Benchmark for KC8 (Fddd)

Formation energy. Calculations give -0.127 eV/atom with RPBE, -0.052 eV/atom with r2SCAN, -0.045 eV/atom with r²SCAN+rVV10, -0.147 eV/atom with PBE and -0.07 eV/atom with PET-OMAD-S (machine-learned potential). Experiment gives -7.8 kcal/mol, or -0.0376 eV/atom (formation enthalpy, 298 K), -32.5 kJ/mol, or -0.0374 eV/atom (formation enthalpy, from graphite and excess metal) and -32.1 kJ/mol, or -0.037 eV/atom (formation enthalpy).

Resistivity at 300 K. Calculations give 10.51 μΩ cm with r2SCAN. In the lab it is 515 μΩ cm (along c, 300 K, stage 1), 9.09 μΩ cm (along a, 298 K, conductivity, stage 1 intercalated graphite) and 526 μΩ cm (stage-1 graphite intercalation compound, along c, 298 K, conductivity).

Electron-phonon coupling. Calculations give 0.43 with r2SCAN. Experiment gives 0.3 (by McMillan's formula, mu* = 0.1 assumed).